Relaxed structures from a DFT study of Cd on Al's site at the threading edge (a-type) dislocation in AlN (P63mc)

They can include metastable forms and reference structures, such as a clean host or a free molecule. Learned potentials proposed many of the starting structures, and made any amorphous part.

The defect in the dipole's cell (Al339CdN340, charge -2, net moment 1 μB), relaxed in r2SCAN:
680
Lattice="26.4386 0 -0.0002 1.6211 26.9622 -0.0001 0 0 9.9566" pbc="T T T"
Al 23.555 19.001 0.036
Al 20.173 21.876 0.001
N 8.979 9.053 1.823
N 22.18 16.196 1.837
N 18.906 0.195 1.892
N 22.187 0.159 1.892
N 25.503 0.266 1.895
N 2.388 0.434 1.894
N 15.6 0.351 1.892
N 12.284 0.548 1.894
N 5.706 0.6 1.895
N 8.994 0.658 1.896
N 20.567 2.818 1.892
N 23.809 2.834 1.893
N 0.651 2.944 1.896
N 17.319 2.896 1.893
N 3.968 3.112 1.897
N 14.026 3.061 1.896
N 7.327 3.309 1.9
N 10.676 3.283 1.899
N 19.006 5.509 1.893
N 22.188 5.476 1.892
N 25.379 5.525 1.894
N 15.801 5.625 1.897
N 2.171 5.655 1.899
N 12.525 5.836 1.906
N 5.468 5.873 1.907
N 8.982 6.244 1.933
N 20.656 8.178 1.885
N 23.722 8.181 1.886
N 17.611 8.269 1.885
N 26.776 8.28 1.886
N 14.621 8.449 1.882
N 3.334 8.472 1.883
N 11.747 8.726 1.86
N 6.204 8.76 1.858
N 19.204 10.937 1.877
N 22.187 10.873 1.877
N 25.173 10.94 1.879
N 1.679 11.13 1.881
N 16.264 11.121 1.879
N 4.583 11.377 1.874
N 13.363 11.359 1.874
N 7.482 11.617 1.86
N 10.474 11.608 1.86
N 20.707 13.588 1.866
N 23.662 13.587 1.87
N 17.795 13.793 1.874
N 26.579 13.789 1.879
N 3.051 14.027 1.878
N 14.888 14.024 1.875
N 5.981 14.234 1.872
N 11.966 14.229 1.872
N 8.976 14.302 1.87
N 19.312 16.445 1.862
N 25.054 16.43 1.876
N 1.517 16.684 1.876
N 16.414 16.697 1.87
N 4.465 16.878 1.875
N 13.474 16.881 1.873
N 7.465 16.977 1.876
N 10.482 16.977 1.875
N 23.466 19.05 1.903
N 20.887 19.095 1.862
N 26.312 19.324 1.87
N 18.028 19.359 1.851
N 2.86 19.511 1.872
N 15.066 19.53 1.87
N 5.904 19.627 1.879
N 12.038 19.637 1.877
N 8.974 19.671 1.879
N 20.199 21.887 1.886
N 27.386 22.049 1.89
N 16.938 22.097 1.884
N 4.2 22.217 1.887
N 13.737 22.249 1.883
N 7.391 22.309 1.886
N 10.564 22.321 1.885
N 22.149 24.439 1.89
N 25.517 24.525 1.891
N 18.788 24.609 1.886
N 2.435 24.729 1.889
N 15.477 24.803 1.886
N 5.728 24.887 1.89
N 12.216 24.937 1.889
N 8.98 24.966 1.89
N 23.923 21.76 2.303
Al 19.391 18.255 2.442
Al 18.535 21.114 2.434
Al 20.436 23.639 2.44
Al 18.932 1.992 2.47
Al 22.188 1.957 2.47
Al 15.646 2.144 2.471
Al 25.466 2.056 2.473
Al 2.337 2.221 2.475
Al 12.322 2.349 2.473
Al 5.673 2.399 2.475
Al 8.997 2.47 2.474
Al 20.59 4.611 2.476
Al 23.791 4.626 2.477
Al 0.581 4.732 2.479
Al 17.382 4.688 2.477
Al 14.129 4.849 2.48
Al 3.856 4.895 2.482
Al 7.225 5.1 2.498
Al 10.789 5.069 2.503
Al 19.104 7.303 2.481
Al 22.189 7.269 2.481
Al 25.279 7.318 2.483
Al 1.907 7.444 2.486
Al 16.049 7.417 2.483
Al 4.9 7.635 2.487
Al 13.058 7.604 2.486
Al 7.714 7.937 2.495
Al 10.224 7.909 2.491
Al 20.679 9.969 2.481
Al 23.698 9.972 2.482
Al 17.682 10.065 2.481
Al 26.7 10.076 2.483
Al 3.212 10.27 2.482
Al 14.735 10.25 2.479
Al 6.111 10.532 2.478
Al 11.835 10.506 2.476
Al 8.975 10.752 2.475
Al 19.203 12.724 2.477
Al 22.185 12.655 2.478
Al 25.17 12.727 2.481
Al 1.662 12.93 2.48
Al 16.277 12.923 2.476
Al 4.573 13.166 2.478
Al 13.369 13.152 2.476
Al 7.492 13.369 2.48
Al 10.455 13.362 2.479
Al 20.691 15.358 2.471
Al 23.669 15.357 2.479
Al 17.798 15.595 2.469
Al 26.572 15.589 2.479
Al 3.04 15.827 2.476
Al 14.895 15.824 2.472
Al 5.985 16.012 2.478
Al 11.957 16.007 2.477
Al 8.973 16.074 2.478
Al 22.161 17.925 2.458
Al 24.963 18.225 2.486
Al 1.414 18.49 2.465
Al 16.507 18.502 2.463
Al 4.404 18.668 2.472
Al 13.529 18.671 2.471
Al 7.446 18.76 2.475
Al 10.498 18.761 2.474
Al 22.236 20.596 2.468
Al 25.767 21.069 2.456
Al 2.615 21.289 2.454
Al 15.302 21.311 2.458
Al 5.813 21.412 2.469
Al 12.133 21.423 2.467
Al 8.977 21.457 2.47
Al 23.847 23.609 2.491
Al 27.236 23.825 2.454
Al 17.096 23.879 2.453
Al 4.109 23.999 2.466
Al 13.821 24.038 2.463
Al 7.366 24.097 2.469
Al 10.591 24.111 2.468
Al 22.162 26.253 2.459
Al 25.481 26.329 2.457
Al 18.85 26.395 2.464
Al 2.375 26.511 2.469
Al 15.531 26.595 2.465
Al 5.694 26.676 2.47
Al 12.241 26.735 2.468
Al 8.979 26.763 2.47
N 7.684 7.843 4.346
N 10.257 7.824 4.345
N 8.974 10.721 4.332
N 20.678 15.321 4.349
N 22.176 17.864 4.316
N 19.348 18.184 4.319
N 18.928 2.023 4.382
N 22.19 1.995 4.382
N 25.476 2.104 4.381
N 15.642 2.171 4.384
N 2.344 2.258 4.384
N 5.679 2.43 4.389
N 12.314 2.378 4.388
N 8.997 2.495 4.389
N 20.59 4.629 4.38
N 23.792 4.649 4.381
N 17.383 4.705 4.382
N 0.581 4.757 4.382
N 3.854 4.92 4.388
N 14.13 4.869 4.387
N 7.239 5.131 4.395
N 10.765 5.106 4.394
N 19.108 7.302 4.373
N 22.19 7.272 4.374
N 25.276 7.32 4.374
N 1.894 7.438 4.372
N 16.061 7.407 4.372
N 4.869 7.61 4.366
N 13.087 7.578 4.366
N 17.674 10.046 4.368
N 20.676 9.956 4.369
N 23.701 9.961 4.37
N 26.706 10.06 4.37
N 3.218 10.25 4.369
N 14.727 10.226 4.368
N 6.115 10.502 4.357
N 11.83 10.476 4.358
N 22.185 12.633 4.363
N 19.187 12.697 4.362
N 25.183 12.703 4.366
N 1.676 12.908 4.369
N 16.258 12.894 4.365
N 4.589 13.142 4.365
N 13.352 13.126 4.364
N 7.5 13.347 4.355
N 10.446 13.339 4.355
N 23.682 15.323 4.356
N 17.774 15.556 4.356
N 26.582 15.568 4.365
N 3.056 15.801 4.366
N 14.877 15.798 4.363
N 5.996 15.994 4.363
N 11.946 15.989 4.362
N 8.973 16.06 4.362
N 24.96 18.214 4.363
N 1.429 18.464 4.357
N 16.492 18.475 4.357
N 4.415 18.655 4.367
N 13.522 18.658 4.365
N 7.451 18.754 4.368
N 10.497 18.754 4.368
N 21.829 20.626 4.397
N 18.516 21.1 4.365
N 25.907 21.087 4.374
N 2.651 21.296 4.364
N 15.3 21.312 4.371
N 5.824 21.419 4.374
N 12.134 21.428 4.373
N 8.982 21.463 4.374
N 20.455 23.677 4.37
N 23.907 23.765 4.413
N 17.092 23.903 4.371
N 27.263 23.88 4.372
N 4.122 24.028 4.378
N 7.372 24.117 4.378
N 10.591 24.128 4.377
N 13.817 24.057 4.375
N 22.163 26.303 4.381
N 18.847 26.422 4.381
N 25.504 26.413 4.371
N 2.389 26.559 4.381
N 15.524 26.623 4.38
N 5.703 26.709 4.383
N 8.982 26.788 4.383
N 12.237 26.759 4.382
Al 12.539 5.839 4.941
Al 5.451 5.881 4.941
Al 8.977 6.297 4.862
Al 8.977 8.994 4.945
Al 20.887 19.009 4.904
Al 20.318 21.829 4.877
Al 24.294 21.989 4.947
Al 16.977 22.098 4.938
Al 18.821 24.596 4.945
Al 18.914 0.206 4.954
Al 22.194 0.18 4.956
Al 25.506 0.306 4.959
Al 15.61 0.361 4.955
Al 2.386 0.462 4.961
Al 5.705 0.62 4.959
Al 12.288 0.564 4.955
Al 8.995 0.673 4.957
Al 20.569 2.83 4.96
Al 17.323 2.908 4.959
Al 23.81 2.852 4.96
Al 0.649 2.97 4.961
Al 3.964 3.135 4.959
Al 14.031 3.077 4.957
Al 7.326 3.33 4.953
Al 10.677 3.305 4.952
Al 19.012 5.515 4.962
Al 22.188 5.484 4.963
Al 25.374 5.535 4.962
Al 15.814 5.63 4.957
Al 2.158 5.667 4.958
Al 20.658 8.175 4.967
Al 23.721 8.181 4.968
Al 17.615 8.261 4.967
Al 26.771 8.278 4.968
Al 14.629 8.432 4.967
Al 3.325 8.46 4.968
Al 6.207 8.725 4.959
Al 11.744 8.691 4.958
Al 19.198 10.926 4.969
Al 22.187 10.867 4.97
Al 25.178 10.934 4.971
Al 1.685 11.119 4.969
Al 16.256 11.104 4.966
Al 13.352 11.337 4.965
Al 4.593 11.358 4.967
Al 7.491 11.591 4.964
Al 10.462 11.581 4.964
Al 20.701 13.577 4.969
Al 23.668 13.58 4.973
Al 17.783 13.775 4.962
Al 26.585 13.786 4.968
Al 3.061 14.014 4.967
Al 14.876 14.005 4.963
Al 5.99 14.218 4.967
Al 11.954 14.211 4.965
Al 8.974 14.289 4.965
Al 22.179 16.187 4.978
Al 19.306 16.424 4.952
Al 25.047 16.436 4.972
Al 1.518 16.678 4.966
Al 16.412 16.68 4.958
Al 4.466 16.867 4.967
Al 13.47 16.868 4.964
Al 7.464 16.969 4.967
Al 10.479 16.969 4.966
Al 23.413 19.007 5.029
Al 18.062 19.332 4.952
Al 26.3 19.318 4.969
Al 2.844 19.507 4.965
Al 15.083 19.52 4.96
Al 5.897 19.626 4.966
Al 12.044 19.634 4.964
Al 8.973 19.67 4.965
Al 27.433 22.081 4.956
Al 4.195 22.229 4.959
Al 7.389 22.319 4.961
Al 10.568 22.329 4.96
Al 13.753 22.256 4.955
Al 22.169 24.465 4.961
Al 25.562 24.622 4.978
Al 2.433 24.76 4.96
Al 15.492 24.813 4.952
Al 5.724 24.906 4.96
Al 12.222 24.95 4.957
Al 8.98 24.98 4.959
N 11.747 8.725 6.838
N 6.204 8.761 6.836
N 8.979 9.053 6.801
N 7.482 11.617 6.838
N 10.474 11.608 6.838
N 20.708 13.592 6.846
N 23.661 13.595 6.849
N 11.966 14.229 6.85
N 8.976 14.302 6.849
N 22.178 16.22 6.837
N 19.297 16.426 6.835
N 25.053 16.446 6.848
N 16.41 16.694 6.849
N 20.817 19.001 6.768
N 23.463 19.104 6.843
N 18.016 19.349 6.839
N 26.341 19.321 6.828
N 15.059 19.531 6.848
N 20.204 21.851 6.795
N 24.324 21.955 6.777
N 16.931 22.099 6.843
N 27.481 22.079 6.837
N 18.91 0.189 6.868
N 22.193 0.162 6.874
N 15.604 0.345 6.868
N 25.517 0.292 6.871
N 2.394 0.442 6.871
N 12.284 0.547 6.871
N 5.708 0.602 6.873
N 8.995 0.659 6.874
N 20.566 2.818 6.87
N 23.81 2.838 6.872
N 17.32 2.894 6.871
N 0.656 2.953 6.873
N 3.97 3.115 6.875
N 14.027 3.059 6.874
N 7.328 3.31 6.878
N 10.676 3.282 6.877
N 19.006 5.51 6.871
N 22.187 5.477 6.87
N 25.38 5.527 6.873
N 15.802 5.624 6.875
N 2.173 5.659 6.878
N 12.526 5.835 6.884
N 5.469 5.875 6.885
N 8.982 6.244 6.911
N 20.656 8.178 6.863
N 23.722 8.182 6.864
N 17.611 8.269 6.863
N 26.775 8.282 6.865
N 14.621 8.448 6.86
N 3.334 8.474 6.861
N 19.204 10.937 6.856
N 22.187 10.875 6.856
N 25.172 10.943 6.858
N 1.678 11.132 6.859
N 16.263 11.119 6.857
N 4.584 11.377 6.852
N 13.363 11.358 6.852
N 17.791 13.786 6.85
N 26.577 13.795 6.854
N 3.052 14.027 6.855
N 14.888 14.023 6.853
N 5.982 14.233 6.851
N 1.522 16.684 6.852
N 4.467 16.877 6.854
N 13.473 16.881 6.852
N 7.465 16.976 6.854
N 10.482 16.977 6.853
N 2.871 19.512 6.852
N 5.909 19.627 6.856
N 12.036 19.638 6.855
N 8.975 19.671 6.857
N 4.219 22.221 6.858
N 7.397 22.31 6.862
N 10.565 22.322 6.862
N 13.736 22.251 6.857
N 22.15 24.428 6.866
N 18.796 24.587 6.86
N 25.596 24.61 6.874
N 2.456 24.746 6.867
N 15.478 24.801 6.862
N 5.734 24.89 6.867
N 12.217 24.938 6.866
N 8.981 24.967 6.868
Al 18.932 1.989 7.449
Al 15.648 2.14 7.449
Al 17.788 15.581 7.449
Al 22.189 17.972 7.445
Al 19.347 18.208 7.446
Al 16.49 18.497 7.444
Al 13.524 18.671 7.45
Al 21.515 20.598 7.421
Al 18.472 21.112 7.417
Al 25.902 21.099 7.416
Al 2.651 21.294 7.448
Al 15.293 21.312 7.434
Al 5.823 21.413 7.446
Al 12.132 21.423 7.444
Al 8.98 21.457 7.447
Al 20.439 23.634 7.423
Al 23.937 23.64 7.424
Al 27.269 23.839 7.442
Al 17.091 23.878 7.432
Al 4.119 24.002 7.444
Al 13.82 24.038 7.441
Al 7.369 24.098 7.447
Al 10.591 24.112 7.446
Al 22.168 26.246 7.447
Al 18.854 26.386 7.438
Al 2.383 26.523 7.449
Al 15.531 26.594 7.442
Al 5.697 26.679 7.448
Al 12.241 26.735 7.446
Al 8.98 26.764 7.448
Al 22.187 1.961 7.451
Al 25.473 2.071 7.455
Al 2.34 2.226 7.454
Al 12.323 2.348 7.451
Al 5.674 2.401 7.453
Al 8.998 2.47 7.452
Al 20.589 4.611 7.455
Al 23.79 4.629 7.456
Al 0.583 4.737 7.458
Al 17.382 4.687 7.455
Al 14.13 4.848 7.458
Al 3.857 4.898 7.46
Al 7.226 5.101 7.476
Al 10.79 5.068 7.481
Al 19.105 7.303 7.46
Al 22.189 7.27 7.459
Al 25.279 7.32 7.461
Al 1.908 7.446 7.464
Al 16.049 7.416 7.462
Al 4.901 7.636 7.465
Al 13.058 7.603 7.464
Al 7.714 7.937 7.473
Al 10.224 7.909 7.469
Al 20.679 9.97 7.459
Al 23.698 9.974 7.46
Al 17.682 10.065 7.459
Al 26.699 10.078 7.461
Al 14.734 10.249 7.458
Al 3.212 10.271 7.459
Al 6.111 10.532 7.456
Al 11.835 10.505 7.454
Al 8.975 10.752 7.453
Al 19.203 12.725 7.456
Al 22.186 12.659 7.457
Al 25.169 12.732 7.459
Al 1.66 12.932 7.457
Al 16.275 12.919 7.454
Al 4.574 13.166 7.457
Al 13.368 13.151 7.454
Al 7.492 13.369 7.458
Al 10.455 13.361 7.457
Al 20.691 15.365 7.453
Al 23.673 15.37 7.457
Al 26.57 15.597 7.454
Al 3.043 15.825 7.455
Al 14.891 15.822 7.451
Al 5.986 16.011 7.457
Al 11.956 16.006 7.455
Al 8.973 16.074 7.457
Al 24.961 18.262 7.45
Al 1.426 18.488 7.454
Al 4.412 18.666 7.452
Al 7.448 18.76 7.453
Al 10.498 18.761 7.452
Al 25.505 26.368 7.463
N 16.061 7.409 9.35
N 4.869 7.609 9.344
N 13.087 7.579 9.344
N 7.685 7.843 9.324
N 10.257 7.824 9.324
N 17.675 10.049 9.347
N 20.676 9.957 9.347
N 23.7 9.961 9.348
N 26.706 10.059 9.348
N 3.22 10.246 9.347
N 14.728 10.227 9.346
N 6.117 10.501 9.335
N 11.831 10.476 9.336
N 8.975 10.721 9.311
N 22.185 12.636 9.341
N 19.191 12.704 9.341
N 25.183 12.701 9.344
N 1.683 12.897 9.346
N 16.259 12.895 9.344
N 4.593 13.138 9.343
N 13.352 13.126 9.342
N 7.502 13.346 9.333
N 10.447 13.339 9.333
N 20.686 15.339 9.327
N 23.685 15.326 9.332
N 26.604 15.538 9.341
N 17.778 15.558 9.336
N 3.069 15.79 9.344
N 14.878 15.797 9.342
N 6.001 15.992 9.342
N 11.946 15.988 9.341
N 8.975 16.059 9.341
N 22.208 17.936 9.31
N 25.045 18.138 9.328
N 19.363 18.192 9.323
N 1.474 18.435 9.343
N 16.487 18.473 9.334
N 4.432 18.652 9.345
N 13.52 18.657 9.343
N 7.457 18.753 9.347
N 10.498 18.754 9.346
N 21.408 20.703 9.252
N 26.109 21.007 9.273
N 18.422 21.128 9.337
N 15.276 21.316 9.347
N 20.409 23.698 9.344
N 23.856 23.834 9.308
N 17.073 23.913 9.35
N 18.923 2.029 9.36
N 22.19 1.993 9.361
N 25.476 2.099 9.363
N 15.639 2.176 9.361
N 2.344 2.257 9.364
N 5.68 2.431 9.368
N 12.312 2.38 9.366
N 8.996 2.496 9.367
N 20.59 4.629 9.359
N 23.792 4.647 9.359
N 17.382 4.708 9.36
N 0.58 4.756 9.362
N 3.854 4.92 9.366
N 14.13 4.871 9.365
N 7.239 5.131 9.373
N 10.764 5.107 9.372
N 19.108 7.302 9.352
N 22.189 7.271 9.353
N 25.276 7.319 9.353
N 1.894 7.437 9.351
N 2.696 21.302 9.36
N 5.838 21.421 9.354
N 12.128 21.428 9.351
N 8.984 21.464 9.353
N 27.268 23.871 9.361
N 4.128 24.031 9.357
N 7.374 24.119 9.357
N 10.59 24.129 9.356
N 13.811 24.06 9.353
N 22.143 26.32 9.361
N 18.836 26.435 9.354
N 25.505 26.402 9.374
N 2.39 26.558 9.361
N 15.518 26.629 9.358
N 5.704 26.711 9.362
N 8.982 26.789 9.361
N 12.236 26.761 9.36
Al 8.977 6.297 9.841
Cd 23.876 21.64 9.815
Al 18.904 0.214 9.931
Al 22.188 0.171 9.93
Al 25.503 0.294 9.94
Al 15.604 0.368 9.933
Al 2.385 0.46 9.939
Al 5.705 0.621 9.937
Al 12.285 0.567 9.934
Al 8.994 0.675 9.935
Al 20.568 2.829 9.937
Al 23.809 2.849 9.938
Al 17.321 2.912 9.936
Al 0.648 2.967 9.94
Al 3.963 3.135 9.938
Al 14.029 3.079 9.935
Al 7.326 3.33 9.931
Al 10.676 3.306 9.93
Al 19.012 5.515 9.94
Al 22.188 5.483 9.941
Al 25.374 5.534 9.94
Al 15.814 5.631 9.935
Al 2.158 5.666 9.937
Al 12.539 5.841 9.919
Al 5.451 5.88 9.919
Al 20.658 8.176 9.945
Al 23.72 8.181 9.946
Al 17.616 8.263 9.945
Al 26.771 8.276 9.946
Al 14.629 8.433 9.945
Al 3.326 8.458 9.947
Al 6.207 8.723 9.937
Al 11.744 8.691 9.936
Al 8.977 8.994 9.923
Al 19.2 10.93 9.946
Al 22.187 10.869 9.948
Al 25.178 10.932 9.949
Al 1.687 11.113 9.947
Al 16.257 11.105 9.945
Al 13.353 11.337 9.943
Al 4.594 11.355 9.945
Al 7.491 11.59 9.943
Al 10.463 11.58 9.942
Al 20.706 13.589 9.945
Al 23.668 13.583 9.949
Al 17.785 13.777 9.943
Al 26.594 13.769 9.947
Al 3.065 14.007 9.945
Al 14.877 14.005 9.942
Al 5.992 14.217 9.945
Al 11.955 14.211 9.944
Al 8.975 14.288 9.944
Al 22.191 16.225 9.935
Al 19.31 16.431 9.939
Al 25.076 16.4 9.948
Al 1.53 16.662 9.943
Al 16.413 16.681 9.937
Al 4.471 16.866 9.944
Al 13.471 16.867 9.943
Al 7.467 16.969 9.945
Al 10.48 16.969 9.944
Al 18.054 19.345 9.926
Al 26.345 19.306 9.929
Al 2.862 19.507 9.939
Al 15.08 19.522 9.939
Al 5.905 19.628 9.944
Al 12.044 19.634 9.943
Al 8.976 19.671 9.944
Al 16.932 22.111 9.936
Al 27.439 22.062 9.934
Al 4.214 22.234 9.943
Al 7.394 22.321 9.941
Al 10.567 22.33 9.94
Al 13.741 22.259 9.936
Al 22.162 24.468 9.913
Al 18.802 24.616 9.927
Al 25.508 24.557 9.924
Al 2.428 24.754 9.935
Al 15.483 24.821 9.932
Al 5.726 24.908 9.938
Al 8.98 24.982 9.938
Al 12.219 24.952 9.936
Al 20.897 19.062 9.954
